DFT results

formula & case & theory & remark & result \\
\hline
amorphous SiO2 functionalized with Si-CH3 at 4.1 groups per nm² & etch step (*O)3Si(CH3) + HF(g) + HF(g) → (*O)3SiF + CH4(g) + HF(g) (HF replacing CH3, with a second HF as the proton's relay), reacting Si initially has nearest neighbors O at 1.61, 1.64 and 1.66 Å and C at 1.84 Å and loses its bond to the one at 1.84 Å, 1.45 nm² cell & r2SCAN+rVV10 & one patch of a glass that a learned potential made; one site of one small amorphous model & calculated thin-slab bandgap (before the etch step, surface states included) 6.14 eV; calculated transition-state bandgap of the thin slab with surface states 6.02 eV \\
H-covered Si(110) with one adatom bound to each topmost Si & etch step (*Si)(*SiH)2SiCl + H2O(g) → (*Si)(*SiH)SiCl(OH) + *SiH2 (H2O breaking the Si-Si chain bond), A_cell = 1.25 nm² & HSE06-D3(BJ)//r2SCAN+rVV10 & its k-points omit Γ, so the gap may be too wide & calculated thin-slab bandgap (before the etch step, surface states included) 2.51 eV; vacuum-aligned HOMO level of the starting slab -5.71 eV; E_LUMO (slab, before reaction, vs. vacuum) -3.20 eV; calculated transition-state bandgap of the thin slab with surface states 2.42 eV; calculated energy gap Eg of the thin slab with its surface states after reaction, before product desorption 2.48 eV \\